Relaxed structures from a DFT study of SiH2I2 adsorbed on Ru/Si-terminated CsCl-type RuSi(110) precovered with 3.1 PF3 per nm²

They can include metastable forms and reference structures, such as a clean host or a free molecule. Learned potentials proposed many of the starting structures, and made any amorphous part.

A slab (F9H2I2P3Ru32Si33), relaxed in rev-vdW-DF2 with the first 32 atoms held:
81
Lattice="10.1525 0 0 -3.3842 9.5719 0 0 0 27.5" pbc="T T F"
Ru 0.846 1.196 6
Si 3.384 1.196 6
Ru 5.922 1.196 6
Si 8.46 1.196 6
Si 0 3.59 6
Ru 2.538 3.59 6
Si 5.076 3.59 6
Ru 7.614 3.59 6
Ru -0.846 5.982 6
Si 1.692 5.982 6
Ru 4.23 5.982 6
Si 6.768 5.982 6
Si -1.692 8.375 6
Ru 0.846 8.375 6
Si 3.384 8.375 6
Ru 5.922 8.375 6
Si 0 0 8.072
Ru 2.538 0 8.072
Si 5.076 0 8.072
Ru 7.614 0 8.072
Ru -0.846 2.393 8.072
Si 1.692 2.393 8.072
Ru 4.23 2.393 8.072
Si 6.768 2.393 8.072
Si -1.692 4.786 8.072
Ru 0.846 4.786 8.072
Si 3.384 4.786 8.072
Ru 5.922 4.786 8.072
Ru -2.538 7.179 8.072
Si 0 7.179 8.072
Ru 2.538 7.179 8.072
Si 5.076 7.179 8.072
Ru 0.813 1.219 10.15
Si 3.385 1.198 10.146
Ru 5.915 1.2 10.081
Ru 2.536 3.598 10.074
Ru 0.875 8.344 10.148
Si 8.449 1.175 10.152
Si 0.009 3.609 10.155
Si 5.067 3.575 10.152
Ru 7.623 3.58 10.177
Ru -0.919 6.029 10.167
Si 1.677 5.969 10.152
Ru 4.242 5.989 10.178
Si 6.76 5.974 10.171
Ru 5.99 8.338 10.164
Si -1.675 8.393 10.2
Si 3.403 8.39 10.163
Ru 7.602 0.014 12.1
Ru 4.203 2.413 12.085
Ru 0.827 4.804 12.093
Ru 2.593 0.009 12.166
Si 5.106 0.023 12.201
Si 10.116 0.009 12.213
Si 6.77 2.342 12.198
Si 1.706 2.445 12.188
Si 3.321 4.775 12.171
Si 8.463 4.774 12.213
Si 0.036 7.178 12.239
Si 5.109 7.196 12.249
Ru -0.801 2.385 12.346
Ru 5.911 4.725 12.329
Ru 2.576 7.183 12.339
Ru -2.537 7.223 12.449
H -2.11 6.317 13.757
P -0.795 2.579 14.54
P 5.462 4.332 14.476
P 2.653 7.298 14.541
Si -2.443 7.909 14.744
I 2.472 0.449 14.901
F 3.972 4.42 15.031
F 5.748 2.911 15.123
F 0.482 3.155 15.272
F 8.323 3.525 15.27
F 4.057 7.252 15.281
F 2.114 8.575 15.301
F 1.923 6.209 15.409
H 6.467 8.377 15.42
F 9.122 1.312 15.455
F 6.112 5.22 15.607
I -1.274 6.659 16.564

A slab (F9H2I2P3Ru32Si33), relaxed in rev-vdW-DF2 with the first 32 atoms held:
81
Lattice="10.1525 0 0 -3.3842 9.5719 0 0 0 27.5" pbc="T T F"
Ru 0.846 1.196 6
Si 3.384 1.196 6
Ru 5.922 1.196 6
Si 8.46 1.196 6
Si 0 3.59 6
Ru 2.538 3.59 6
Si 5.076 3.59 6
Ru 7.614 3.59 6
Ru -0.846 5.982 6
Si 1.692 5.982 6
Ru 4.23 5.982 6
Si 6.768 5.982 6
Si -1.692 8.375 6
Ru 0.846 8.375 6
Si 3.384 8.375 6
Ru 5.922 8.375 6
Si 0 0 8.072
Ru 2.538 0 8.072
Si 5.076 0 8.072
Ru 7.614 0 8.072
Ru -0.846 2.393 8.072
Si 1.692 2.393 8.072
Ru 4.23 2.393 8.072
Si 6.768 2.393 8.072
Si -1.692 4.786 8.072
Ru 0.846 4.786 8.072
Si 3.384 4.786 8.072
Ru 5.922 4.786 8.072
Ru -2.538 7.179 8.072
Si 0 7.179 8.072
Ru 2.538 7.179 8.072
Si 5.076 7.179 8.072
Ru 0.888 1.173 10.091
Ru 5.927 1.192 10.073
Si 8.463 1.192 10.129
Ru 2.486 3.637 10.139
Ru 7.543 3.642 10.132
Ru 5.948 8.353 10.108
Si 3.388 1.197 10.159
Si -0.018 3.568 10.155
Si 5.057 3.575 10.156
Ru -0.809 5.953 10.169
Si 1.691 5.984 10.186
Ru 4.222 5.988 10.193
Si 6.782 6.008 10.19
Si -1.695 8.368 10.203
Ru 0.867 8.354 10.161
Si 3.404 8.393 10.166
Ru 7.65 0.01 12.088
Ru 4.241 2.386 12.086
Ru 9.271 2.368 12.053
Ru 2.528 0.027 12.2
Si 5.108 0.052 12.174
Si 6.771 2.346 12.249
Si 1.675 2.381 12.163
Si 3.367 4.785 12.237
Si 8.433 4.754 12.203
Ru -2.517 7.168 12.207
Si 0.012 7.175 12.22
Si 5.108 7.195 12.221
Si 10.136 0.024 12.263
Ru 0.838 4.732 12.365
Ru 5.886 4.77 12.354
Ru 2.533 7.234 12.359
H -2.222 7.144 14.221
P 0.564 4.41 14.547
P 5.946 4.429 14.529
P 2.712 7.528 14.539
I 2.671 0.353 14.958
F 0.035 3.01 15.068
F 3.162 8.939 15.109
F 7.062 3.512 15.183
H 6.354 8.856 15.18
F 4.714 3.756 15.262
F -0.463 5.296 15.372
F 3.709 6.666 15.415
Si -2.487 8.173 15.358
F 1.785 4.521 15.546
F 6.136 5.642 15.535
F 1.448 7.346 15.48
I -2.191 7.436 17.682

A slab (F9H2I2P3Ru32Si33), relaxed in rev-vdW-DF2 with the first 32 atoms held:
81
Lattice="10.1525 0 0 -3.3842 9.5719 0 0 0 27.5" pbc="T T F"
Ru 0.846 1.196 6
Si 3.384 1.196 6
Ru 5.922 1.196 6
Si 8.46 1.196 6
Si 0 3.59 6
Ru 2.538 3.59 6
Si 5.076 3.59 6
Ru 7.614 3.59 6
Ru -0.846 5.982 6
Si 1.692 5.982 6
Ru 4.23 5.982 6
Si 6.768 5.982 6
Si -1.692 8.375 6
Ru 0.846 8.375 6
Si 3.384 8.375 6
Ru 5.922 8.375 6
Si 0 0 8.072
Ru 2.538 0 8.072
Si 5.076 0 8.072
Ru 7.614 0 8.072
Ru -0.846 2.393 8.072
Si 1.692 2.393 8.072
Ru 4.23 2.393 8.072
Si 6.768 2.393 8.072
Si -1.692 4.786 8.072
Ru 0.846 4.786 8.072
Si 3.384 4.786 8.072
Ru 5.922 4.786 8.072
Ru -2.538 7.179 8.072
Si 0 7.179 8.072
Ru 2.538 7.179 8.072
Si 5.076 7.179 8.072
Ru 0.807 1.226 10.108
Ru 2.604 3.548 10.127
Ru 7.649 3.564 10.111
Ru -0.905 6.027 10.128
Si 1.673 5.962 10.15
Ru 4.171 6.024 10.14
Ru 0.901 8.339 10.139
Si 3.376 1.175 10.164
Ru 5.888 1.219 10.158
Si 8.451 1.188 10.205
Si -0.005 3.593 10.166
Si 5.095 3.606 10.163
Si 6.754 5.96 10.159
Ru 5.961 8.346 10.15
Si -1.677 8.397 10.162
Si 3.402 8.404 10.192
Ru 2.527 0.013 12.094
Ru 0.85 4.771 12.071
Ru 5.918 4.79 12.091
Si 0.031 0.016 12.207
Si 5.065 -0.001 12.246
Si 1.689 2.385 12.197
Si 6.763 2.413 12.241
Ru 9.288 2.409 12.221
Si -1.695 4.793 12.224
Si 3.385 4.79 12.205
Si -0.005 7.184 12.214
Si 5.076 7.159 12.226
Ru 4.252 9.552 12.19
Ru 4.243 2.39 12.347
Ru -2.527 7.169 12.338
Ru 2.506 7.176 12.345
H 4.594 9.368 14.218
P 4.014 2.588 14.539
P 2.471 7.003 14.543
P -2.516 7.162 14.546
I -0.597 2.527 15.028
F 2.727 3.276 15.166
H 6.509 1.512 15.285
F 1.539 5.944 15.252
F 6.796 6.085 15.339
F 3.797 6.655 15.341
F -1.162 6.978 15.344
F 7.131 8.44 15.343
Si 7.787 0.786 15.393
F 5.067 3.431 15.369
F 2.047 8.255 15.425
F 3.985 1.302 15.462
I 4.626 9.432 17.65

A slab (F9H2I2P3Ru32Si33), relaxed in rev-vdW-DF2 with the first 32 atoms held:
81
Lattice="10.1525 0 0 -3.3842 9.5719 0 0 0 27.5" pbc="T T F"
Ru 0.846 1.196 6
Si 3.384 1.196 6
Ru 5.922 1.196 6
Si 8.46 1.196 6
Si 0 3.59 6
Ru 2.538 3.59 6
Si 5.076 3.59 6
Ru 7.614 3.59 6
Ru -0.846 5.982 6
Si 1.692 5.982 6
Ru 4.23 5.982 6
Si 6.768 5.982 6
Si -1.692 8.375 6
Ru 0.846 8.375 6
Si 3.384 8.375 6
Ru 5.922 8.375 6
Si 0 0 8.072
Ru 2.538 0 8.072
Si 5.076 0 8.072
Ru 7.614 0 8.072
Ru -0.846 2.393 8.072
Si 1.692 2.393 8.072
Ru 4.23 2.393 8.072
Si 6.768 2.393 8.072
Si -1.692 4.786 8.072
Ru 0.846 4.786 8.072
Si 3.384 4.786 8.072
Ru 5.922 4.786 8.072
Ru -2.538 7.179 8.072
Si 0 7.179 8.072
Ru 2.538 7.179 8.072
Si 5.076 7.179 8.072
Ru 0.796 1.239 10.133
Ru 5.864 1.238 10.15
Ru 2.593 3.55 10.148
Ru 7.669 3.543 10.133
Ru -0.854 5.988 10.091
Ru 4.172 6.017 10.13
Ru 0.905 8.341 10.133
Ru 5.929 8.371 10.09
Si 3.366 1.173 10.172
Si 8.448 1.173 10.166
Si 0.012 3.611 10.167
Si 5.091 3.613 10.177
Si 1.674 5.962 10.166
Si 6.772 5.987 10.165
Si -1.695 8.371 10.166
Si 3.402 8.393 10.166
Ru 0.834 4.787 12.109
Ru 5.945 4.808 12.091
Ru 7.609 7.18 12.13
Ru -0.856 9.549 12.094
Ru 4.227 9.568 12.108
Si 1.691 2.377 12.227
Si 6.774 2.42 12.214
Si 3.41 4.799 12.217
Si 1.679 9.568 12.217
Ru -0.837 2.384 12.34
Si -1.698 4.812 12.271
Si -0.021 7.176 12.26
Ru 2.541 7.169 12.335
Si 5.1 7.178 12.271
Si 6.772 9.551 12.252
Ru 4.216 2.398 12.368
P 4.285 2.402 14.584
P 9.243 2.383 14.557
P 2.513 7.151 14.552
F 8.693 1.105 15.308
F 5.585 1.912 15.338
F 8.384 3.46 15.33
F 1.698 6.018 15.293
F 1.926 8.385 15.346
F 3.244 1.547 15.406
F 0.423 2.556 15.391
F 4.099 3.761 15.366
F 3.856 7.007 15.366
I -2.042 7.865 15.614
H 1.079 0.765 17.706
Si -2.49 8.87 17.837
I 5.369 8.435 18.578
H -1.547 8.279 18.821

A slab (F9H2I2P3Ru32Si33), relaxed in rev-vdW-DF2 with the first 32 atoms held:
81
Lattice="10.1525 0 0 -3.3842 9.5719 0 0 0 27.5" pbc="T T F"
Ru 0.846 1.196 6
Si 3.384 1.196 6
Ru 5.922 1.196 6
Si 8.46 1.196 6
Si 0 3.59 6
Ru 2.538 3.59 6
Si 5.076 3.59 6
Ru 7.614 3.59 6
Ru -0.846 5.982 6
Si 1.692 5.982 6
Ru 4.23 5.982 6
Si 6.768 5.982 6
Si -1.692 8.375 6
Ru 0.846 8.375 6
Si 3.384 8.375 6
Ru 5.922 8.375 6
Si 0 0 8.072
Ru 2.538 0 8.072
Si 5.076 0 8.072
Ru 7.614 0 8.072
Ru -0.846 2.393 8.072
Si 1.692 2.393 8.072
Ru 4.23 2.393 8.072
Si 6.768 2.393 8.072
Si -1.692 4.786 8.072
Ru 0.846 4.786 8.072
Si 3.384 4.786 8.072
Ru 5.922 4.786 8.072
Ru -2.538 7.179 8.072
Si 0 7.179 8.072
Ru 2.538 7.179 8.072
Si 5.076 7.179 8.072
Ru 0.907 1.161 10.133
Ru 5.931 1.191 10.091
Ru 7.562 3.634 10.132
Ru -0.789 5.943 10.148
Ru 4.283 5.94 10.133
Ru 0.788 8.41 10.133
Ru 5.913 8.382 10.093
Si 3.403 1.218 10.165
Si 8.459 1.193 10.166
Si -0.017 3.565 10.178
Ru 2.48 3.631 10.15
Si 5.066 3.569 10.165
Si 1.71 6.007 10.173
Si 6.782 6.008 10.168
Si -1.709 8.358 10.166
Si 3.385 8.377 10.167
Ru 7.612 0.001 12.132
Ru 4.239 2.397 12.107
Ru 9.29 2.366 12.095
Ru -2.538 7.191 12.111
Ru 2.553 7.198 12.095
Si 1.67 2.382 12.219
Si 3.381 4.8 12.219
Si 8.45 4.756 12.215
Si 0.017 7.185 12.221
Ru 2.55 0.004 12.34
Si 5.095 0.003 12.254
Si 6.773 2.369 12.266
Ru 5.928 4.793 12.337
Si 5.074 7.201 12.262
Si 6.741 9.568 12.274
Ru 0.836 4.791 12.367
P 2.575 0.043 14.556
P 0.82 4.794 14.583
P 5.932 4.819 14.556
F 3.527 1.068 15.298
F 4.571 4.95 15.349
F -0.555 4.985 15.34
F 6.718 5.964 15.307
F 1.26 0.366 15.365
F 1.319 3.531 15.393
F 6.515 3.594 15.368
F 1.643 5.884 15.37
F -0.386 8.327 15.371
I 3.756 9.033 15.646
Si 6.219 0.101 17.862
H 6.127 1.583 17.906
H 1.501 9.032 17.987
I 4.263 8.904 19.695

A slab (F9P3Ru32Si32), relaxed in rev-vdW-DF2 with the first 32 atoms held:
76
Lattice="10.1525 0 0 -3.3842 9.5719 0 0 0 27.5" pbc="T T F"
Ru 0.846 1.196 6
Si 3.384 1.196 6
Ru 5.922 1.196 6
Si 8.46 1.196 6
Si 0 3.59 6
Ru 2.538 3.59 6
Si 5.076 3.59 6
Ru 7.614 3.59 6
Ru -0.846 5.982 6
Si 1.692 5.982 6
Ru 4.23 5.982 6
Si 6.768 5.982 6
Si -1.692 8.375 6
Ru 0.846 8.375 6
Si 3.384 8.375 6
Ru 5.922 8.375 6
Si 0 0 8.072
Ru 2.538 0 8.072
Si 5.076 0 8.072
Ru 7.614 0 8.072
Ru -0.846 2.393 8.072
Si 1.692 2.393 8.072
Ru 4.23 2.393 8.072
Si 6.768 2.393 8.072
Si -1.692 4.786 8.072
Ru 0.846 4.786 8.072
Si 3.384 4.786 8.072
Ru 5.922 4.786 8.072
Ru -2.538 7.179 8.072
Si 0 7.179 8.072
Ru 2.538 7.179 8.072
Si 5.076 7.179 8.072
Ru 0.783 1.241 10.127
Ru 5.921 1.199 10.1
Ru 2.541 3.59 10.1
Ru -0.85 5.984 10.102
Ru 0.909 8.33 10.127
Ru 5.925 8.372 10.102
Si 3.383 1.195 10.157
Si 8.445 1.175 10.164
Si 0.012 3.611 10.164
Si 5.06 3.567 10.178
Ru 7.606 3.596 10.171
Si 1.677 5.96 10.164
Ru 4.24 5.977 10.172
Si 6.787 6.009 10.177
Si -1.69 8.378 10.159
Si 3.401 8.394 10.164
Ru 2.54 0.002 12.072
Ru 4.22 2.379 12.126
Ru 0.842 4.783 12.121
Ru -2.524 7.2 12.128
Ru 4.229 9.568 12.121
Si 5.052 0.01 12.249
Si 1.71 2.373 12.249
Si 6.754 2.374 12.208
Si -1.688 4.808 12.217
Si 3.371 4.766 12.209
Si 5.095 7.19 12.218
Ru 9.296 2.398 12.318
Ru 5.922 4.784 12.336
Si -0.012 7.205 12.259
Ru 2.547 7.17 12.318
Si -3.355 9.57 12.26
P -0.734 2.315 14.526
P 5.89 4.731 14.537
P 2.421 7.263 14.527
F 0.584 1.801 15.231
F 1.479 8.322 15.226
F 8.406 1.403 15.321
F 6.413 3.453 15.308
F 4.518 4.844 15.316
F 1.915 5.999 15.323
F -0.892 3.639 15.372
F 6.689 5.817 15.354
F 3.715 7.578 15.374
